Calculated properties

| formula | system | method | remark | result |
|---|---|---|---|---|
| interstitial O in amorphous In-Zn oxide (In:Zn = 1:1) | at a site where it rests at charge 0 as a peroxide ion, with O bonded to Zn at 2.16 Å, In at 2.18 Å, In at 2.30 Å, and O bonded to Zn at 2.16 Å, In at 2.16 Å, In at 2.39 Å | DD-PBE0 | a learned potential made the glass; not checked against measurements, and a related check on crystals missed; a single hole may be bound too weakly; one site in one model; a lower form of another sort isn't counted | effective correlation energy U -1.18 eV |
| O_i in a-In-Ga-Zn-O (In:Ga:Zn = 1:4:1) | at a site where it rests at charge 0 as a peroxide ion, with O bonded to Ga at 2.03 Å, Ga at 2.10 Å, and O bonded to Zn at 2.03 Å, In at 2.17 Å, In at 2.25 Å | DD-PBE0 | a learned potential made the glass; not checked against measurements, and a related check on crystals missed; a single hole may be bound too weakly; one site in one model | effective correlation energy U -0.73 eV |
| a C dangling bond (backed by three Si) near the interface of SiO2 on the polar faces of 4H-SiC (model 2) | 1.0 Å into the 4H-SiC from interface 2, the C face, (000-1), of 4H-SiC against SiO2 | HSE06 | one site in one model; this method failed its lab check | effective correlation energy U_eff at charge state 0 1.85 eV |
| interstitial O near the interface of amorphous Al2O3 on amorphous InGa3Zn2O8 | 0.9 Å into the amorphous InGa3Zn2O8 from interface 2, bonded to 1 Al + 1 Ga + 1 O at charge +2, bonded to 1 Ga + 1 In + 1 Zn at charge -2 | TASK | one site in one model; the same calculation in HSE06 missed its lab check | effective correlation energy U_eff at charge state +1 0.46 eV |
| H interstitial at the interface of coherently strained Si0.5Ge0.5 on Si(001) | 4.1 Å into the Si from interface 1, bonded to 2 Si at charge +1, bonded to 1 Si at charge -1 | TASK | one site in one model; the same calculation in HSE06 missed its lab check | effective correlation energy U_eff at charge state 0 -0.15 eV |
| an O vacancy near the interface of Al2O3 on GaN(0001) | 3.8 Å into the amorphous Al2O3 from interface 2, the N face, (000-1), of GaN against Al2O3, at a site bonded to 4 Al | HSE06 | one site in one model; not converged with the cell's size; a lower structure may be missing; this method missed its lab check | effective correlation energy U_eff at charge state +1 -0.43 eV |
| O vacancy near the interface of the (001) face of monoclinic HfO2 on amorphous SiO2 | 1.7 Å into the monoclinic HfO2 from interface 2, at a site bonded to 3 Hf | HISS | one site in one model; not converged with the cell's size; the same calculation in HSE06 missed its lab check | effective correlation energy U_eff at charge state +1 0.02 eV |
| O_i in a melt-quenched a-InGaZnO4 model, dT/dt = -270 K/ps during the quench | at a site where it rests at charge 0 as a peroxide ion, with O bonded to Ga at 1.98 Å, Ga at 2.12 Å, and O bonded to In at 2.09 Å, In at 2.22 Å | r²SCAN | a learned potential made the glass; not checked against measurements, and a related check on crystals missed; a single hole may be bound too weakly; one site in one model; a lower form of another sort isn't counted; the holes would rather be in the valence band | effective correlation energy U -0.58 eV |
| one N atom replacing one O atom in amorphous Ga-Zn oxide (Ga:Zn atomic ratio 2:1) | at an O site originally bonded to Ga at 1.85 Å, Ga at 1.92 Å, Zn at 2.20 Å, Zn at 2.24 Å | r²SCAN | a learned potential made the glass; not checked against measurements, and a related check on crystals missed; a single hole may be bound too weakly; one site in one model; may include the glass's own relaxation | effective correlation energy U 0.42 eV |
| O-vacancy defect near the interface of an amorphous HfO2 film on amorphous InGa3Zn2O8 | 3.0 Å into the amorphous HfO2 from interface 2, at a site bonded to 3 Hf | TASK | one site in one model; not converged with the cell's size; a lower structure may be missing; the same calculation in HSE06 missed its lab check | effective correlation energy U_eff at charge state +1 -0.27 eV |
| Si DB (Si2O≡Si•) near the Si(001)/nitrided SiO2/HfO2 interface | 0.4 Å into the Si from interface 1, the upper (001) face of Si against SiO2 | HISS | one site in one model; the same calculation in HSE06 failed its lab check | effective correlation energy U_eff at charge state 0 1.07 eV |
| O_i in a-In-Ga-Zn-O (In:Ga:Zn = 3:2:1) | at a site where it rests at charge 0 as a peroxide ion, with O bonded to Ga at 1.93 Å, In at 2.28 Å, and O bonded to In at 2.25 Å | HSE06 (relaxed in HSE06) | a learned potential made the glass; not checked against measurements, and a related check on crystals missed; one site in one model; includes a lasting rearrangement of the glass; a lower form of another sort isn't counted | effective correlation energy U -1.80 eV |
| a Si dangling bond (backed by three Si) near the interface of ZrO2/SiO2 on Si(001) | 0.6 Å into the Si from interface 1, the upper (001) face of Si against SiO2 | HISS | one site in one model; the same calculation in HSE06 failed its lab check | effective correlation energy U_eff at charge state 0 1.09 eV |
| oxygen vacancy near the Al2O3/Al0.25Ga0.75N(0001) interface | 1.1 Å into the amorphous Al2O3 from interface 1, the Ga face, (0001), of Al0.25Ga0.75N against Al2O3, at a site bonded to 2 Al + 1 Ga | r²SCAN | one site in one model; a lower structure may be missing; the same calculation in HSE06 missed its lab check | effective correlation energy U_eff at charge state +1 0.08 eV |
| amorphous gallium zinc oxide (Ga:Zn = 5:1 in atomic ratio) with interstitial oxygen | at a site where it rests at charge 0 as a peroxide ion, with O bonded to Ga at 1.88 Å, Zn at 2.33 Å, and O bonded to Ga at 1.96 Å, Zn at 2.05 Å | r²SCAN | a learned potential made the glass; not checked against measurements, and a related check on crystals missed; a single hole may be bound too weakly; one site in one model | effective correlation energy U -0.69 eV |
| substitutional nitrogen impurity (N_O) in amorphous In-Ga-Zn-O of composition In:Ga:Zn = 3:1:1 | at an O site originally bonded to Zn at 2.07 Å, In at 2.12 Å, In at 2.16 Å, In at 2.22 Å | HSE06 | a learned potential made the glass; not checked against measurements, and a related check on crystals missed; a single hole may be bound too weakly; one site in one model | effective correlation energy U -0.64 eV |
| interstitial hydrogen close to the interface of a-HfO2 on 1L MoS2 | 4.3 Å into the amorphous HfO2 from interface 1, bonded to 1 Hf + 1 O at charge +1, bonded to 2 Hf at charge -1 | HISS | one site in one model; its depth differs with its charge; the same calculation in HSE06 missed its lab check | effective correlation energy U_eff at charge state 0 -4.24 eV |
| O-vacancy defect near the interface of an amorphous Al2O3 film on amorphous SiO2 | 4.1 Å into the amorphous Al2O3 from interface 2, at a site bonded to 3 Al | TASK | one site in one model; includes a wider rearrangement of the stack; the carrier is trapped on other atoms nearby; not converged with the cell's size; an unsure charge correction; a lower structure may be missing; the same calculation in HSE06 missed its lab check | effective correlation energy U_eff at charge state +1 1.03 eV |
| interstitial H near the Si(110)/SiO2 interface | 2.2 Å into the Si from interface 1, bonded to 2 Si at charge +1, bonded to 1 Si at charge -1 | r²SCAN | one site in one model; the same calculation in HSE06 missed its lab check | effective correlation energy U_eff at charge state 0 -0.45 eV |
| O_i in a-In-Ga-Zn-O (In:Ga:Zn = 1:1:4) | at a site where it rests at charge 0 as a peroxide ion, with O bonded to Zn at 2.02 Å, Zn at 2.06 Å, In at 2.62 Å, and O bonded to Zn at 2.03 Å, Zn at 2.05 Å, Zn at 2.10 Å | HISS | a learned potential made the glass; not checked against measurements, and a related check on crystals missed; a single hole may be bound too weakly; one site in one model | effective correlation energy U -0.67 eV |
| O_i in a-In-Ga-Zn-O (In:Ga:Zn = 2:1:3) | at a site where it rests at charge 0 as a peroxide ion, with O bonded to Zn at 1.95 Å, Zn at 2.13 Å, In at 2.24 Å, and O bonded to Zn at 2.02 Å, Ga at 2.16 Å, Zn at 2.47 Å | r²SCAN | a learned potential made the glass; not checked against measurements, and a related check on crystals missed; a single hole may be bound too weakly; one site in one model; includes a lasting rearrangement of the glass; a lower form of another sort isn't counted | effective correlation energy U -0.85 eV |
| interstitial O near the interface of amorphous Al2O3 on amorphous InGaZnO4 | 0.8 Å into the amorphous InGaZnO4 from interface 1, bonded to 1 O at charge +2, bonded to 1 Al + 1 Ga + 1 Zn at charge -2 | TASK | one site in one model; includes a wider rearrangement of the stack; the defect moves or rebonds away from this site; not converged with the cell's size; the same calculation in HSE06 missed its lab check | effective correlation energy U_eff at charge state 0 -0.73 eV; effective correlation energy U_eff at charge state -1 -0.09 eV |
| substitutional nitrogen impurity (N_O) in amorphous In-Ga-Zn-O of composition In:Ga:Zn = 4:1:1 | at an O site originally bonded to Ga at 2.07 Å, In at 2.18 Å, In at 2.19 Å, In at 2.20 Å | r²SCAN | a learned potential made the glass; not checked against measurements, and a related check on crystals missed; a single hole may be bound too weakly; one site in one model | effective correlation energy U 0.51 eV |
| H interstitial near the interfaces of Hf0.5Zr0.5O2 on SiO2 on Si(001) | 1.0 Å into the Si from interface 1, the upper (001) face of Si against SiO2, bonded to 2 Si at charge +1, bonded to 1 Si at charge -1 | HSE06 | one site in one model; a lower state of another sort isn't counted; not converged with the cell's size; its depth differs with its charge; this method missed its lab check | effective correlation energy U_eff at charge state 0 -0.70 eV |
| amorphous indium gallium oxide (In:Ga = 1:2 in atomic ratio) with interstitial oxygen | at a site where it rests at charge 0 as a peroxide ion, with O bonded to Ga at 2.00 Å, In at 2.27 Å, and O bonded to Ga at 1.91 Å, Ga at 2.02 Å | DD-PBE0 | a learned potential made the glass; not checked against measurements, and a related check on crystals missed; a single hole may be bound too weakly; one site in one model | effective correlation energy U -0.12 eV |
| an O vacancy near the interface of Al2O3 on Si(001) | 6.7 Å into the amorphous Al2O3 from interface 1, the upper (001) face of Si against Al2O3, at a site bonded to 3 Al | HSE06 | one site in one model; includes a wider rearrangement of the stack; not converged with the cell's size; a lower structure may be missing; this method missed its lab check | effective correlation energy U_eff at charge state +1 -0.11 eV |
| O-vacancy defect near the interface of an amorphous HfO2 film on amorphous InGaZn4O7 | 0.6 Å into the amorphous InGaZn4O7 from interface 1, at a site bonded to 1 Ga + 1 Hf + 1 Zn | TASK | one site in one model; a nearby site is lower; a lower state of another sort isn't counted; includes a wider rearrangement of the stack; not converged with the cell's size; a lower structure may be missing; the same calculation in HSE06 missed its lab check | effective correlation energy U_eff at charge state +1 -0.83 eV |
| H_i point defect near the interface of a-HfO2 on a-Al2O3 | 4.6 Å into the amorphous Al2O3 from interface 2, bonded to 1 O at charge +1, bonded to 2 Al at charge -1 | TASK | one site in one model; the same calculation in HSE06 missed its lab check | effective correlation energy U_eff at charge state 0 -3.26 eV |
| self-trapped holes (a peroxide at charge +2) in amorphous In-Zn oxide (In:Zn = 2:1) | on atoms within a few Å of an O site at the top of the valence band, originally bonded to Zn at 1.91 Å, Zn at 2.13 Å, In at 2.14 Å, In at 2.18 Å | r²SCAN | a learned potential made the glass; not checked against measurements, and a related check on crystals missed; a single hole may be bound too weakly; one site in one model; includes a lasting rearrangement of the glass; the holes would rather be in the valence band | effective correlation energy U -0.21 eV |
| interstitial O in amorphous In-Ga oxide (In:Ga = 1:5) | at a site where it rests at charge 0 as a peroxide ion, with O bonded to Ga at 1.88 Å, Ga at 1.96 Å, and O bonded to Ga at 1.87 Å | DD-PBE0 | a learned potential made the glass; not checked against measurements, and a related check on crystals missed; a single hole may be bound too weakly; one site in one model | effective correlation energy U -0.80 eV |
| an interstitial O2 molecule in amorphous In-Ga-Zn oxide (In:Ga:Zn = 1:1:2) | at a site beside a void where it rests at charge 0 as a triplet O2 molecule, with O bonded to no metal, and O bonded to Zn at 2.46 Å | HSE06 (relaxed in HSE06) | a learned potential made the glass; not checked against measurements, and a related check on crystals missed; one site in one model | effective correlation energy U 0.06 eV |
| self-trapped holes (peroxide, charge state +2) in amorphous In-Zn-O (In:Zn = 5:1) | on atoms within a few Å of an O site at the top of the valence band, originally bonded to Zn at 1.87 Å, Zn at 1.88 Å, In at 2.07 Å | HISS | a learned potential made the glass; not checked against measurements, and a related check on crystals missed; a single hole may be bound too weakly; one site in one model | effective correlation energy U -0.58 eV |